Simulation summary

According to DFT (r2SCAN), the point defect H$_{i}$ (q = 0) in SnSi$_5$C$_6$ (space group P3m1) (48-site supercell, all Δμ = 0 relative to the elemental phases) (remark: doubtful: it includes the strain energy of another functional's geometry) has a defect formation enthalpy ΔH$_f$ of 2.43 eV.
At the DFT (PBEsol) level, a neutral Pb vacancy (site 1 of 2) in Pb2ZrTiO6 (space group Cm) (30-atom cell, from the pure elements) shows a defect formation enthalpy ΔH$_f$ of 4.51 eV.
According to PET-OMat-S (machine-learned potential), a neutral Se vacancy (site 6 of 7) in W2Mo2Se7Te (space group Pm) (24-atom cell, from the pure elements) (remark: doubtful: it includes the strain energy of another functional's geometry) has a defect formation enthalpy ΔH$_f$ of 2.87 eV.
According to PET-OMat-S (machine-learned potential), the point defect V$_{Bi}$ (q = 0) in Bi$_2$LuO$_4$Cl (space group P4/mmm) (32-site supercell, all Δμ = 0 relative to the elemental phases) has a defect formation enthalpy ΔH$_f$ of 6.77 eV.
According to rVV10, a neutral Mo-on-W antisite (site 1 of 2) in WMoSe2Te2 (space group P3m1) (36-atom cell, from the pure elements) has a defect formation enthalpy ΔH$_f$ of -0.54 eV.
At the DFT (PBE) level, a neutral Ag-on-Sc antisite in ScAgO2 (space group P63/mmc) (32-atom cell, from the pure elements) shows a defect formation enthalpy ΔH$_f$ of 9.55 eV.
According to optB88-vdW, the point defect Vac$_{Se}$ (q = 0) in MoVS$_2$Se$_2$ (space group P$\bar{6}$m2) (24-site supercell, all Δμ = 0 relative to the elemental phases) (remark: doubtful: it includes the strain energy of another functional's geometry) has a defect formation enthalpy ΔH$_f$ of 1.87 eV.
At the DFT (PBE) level, a neutral Cu vacancy in Na2Cu2TeO6 (space group C2/m) (33-atom cell, from the pure elements) shows a defect formation enthalpy ΔH$_f$ of 1.60 eV.
According to DFT (PBEsol), the point defect V$_{Si}$ (q = 0) (9-fold site) in Sr$_5$Si$_3$ (space group I4/mcm) (32-atom simulation cell, Si-rich chemical potentials) has a defect formation enthalpy ΔH$_f$ of 1.61 eV.
According to DFT (PBE), a neutral As interstitial in GaAlAsSb (space group R3m) (28-atom cell, from the pure elements) has a defect formation enthalpy ΔH$_f$ of 2.29 eV.
According to SevenNet-0 (machine-learned potential), the point defect K$_{i}$ (q = 0) in Ta$_2$LiKO$_6$ (space group R3) (30-site supercell, all Δμ = 0 relative to the elemental phases) has a defect formation enthalpy ΔH$_f$ of -0.14 eV.
According to DFT (PBEsol), the point defect V$_{Cu}$ (q = 0) in AlCuTi$_2$ (space group P4/mmm) (32-site supercell, all Δμ = 0 relative to the elemental phases) has a defect formation enthalpy ΔH$_f$ of 1.78 eV.